DFT results

Crystal  Symmetry  System  Method  Remark  Result
WAsI  P-6m2  -  SevenNet-l3i5 (machine-learned potential)  doubtful: it includes the strain energy of another functional's geometry  formation energy from the elements 0.24 eV/atom
iridium ruthenium chloride (IrRuCl$_{6}$)  -  sheet, +2% uniaxial strain along a shortest lattice vector  PW91  -  workfunction 5.73 eV
nickel iridium germanide (NiIrGe)  P4/nmm  on the lattice of RuIrGe  GGA-PBEsol  -  average DOS within approximately ±0.2 eV of the Fermi level 0.976 states/eV per atom
rubidium lead iodide (RbPbI$_{3}$)  Cmcm  -  GGA-PBEsol  doubtful  hole effective mass (harmonic mean over directions) 0.517 m_0
palladium nickel germanide (PdNi$_{3}$Ge$_{4}$)  Pm  -2% uniaxial strain along [100]  SevenNet-0 (machine-learned potential)  -  ΔE vs. the undeformed cell 0.980 meV atom⁻¹; uniaxial stress (tension positive) -1.121 GPa
WMoSe$_{2}$Te$_{2}$  P3m1  +1.5% biaxial strain in the (0001) plane  DFT-LDA  -  computed VBM–CBM gap 0.42 eV
TaNb3Se6  Pm  +1% biaxial strain in the (001) plane  GGA-PBE  -  volume 20.9 A^3/atom
Sr2TiSnO6  P4/mmm  -  rigid-ion Morse (force field)  -  volume 12.8 A^3/atom
Ge2SSe3  P3m1  -  r2SCAN+D3(BJ)+SOC  -  average DOS within approximately ±0.2 eV of the Fermi level 0.135 states/eV per atom
intermetallic Zr$_{3}$Ta$_{3}$Ga$_{4}$  Amm2  -  GGA-PBE  -  volume 18.3 A^3/atom
RbYCdN2  P-4m2  -  PET-MAD-S 1.6 (machine-learned potential)  -  shear modulus (VRH average) 20.99 GPa; aggregate Young's modulus Y (VRH) 53.90 GPa; elastic constant C$_{11}$ 99.16 GPa; elastic constant C$_{12}$ 51.39 GPa; elastic constant C$_{13}$ 11.04 GPa; elastic constant C$_{33}$ 58.16 GPa
AuBiPI  R3m  -  DFT-LDA  without LO-TO splitting  highest phonon wavenumber at q = 0 (without LO–TO splitting) 234 1/cm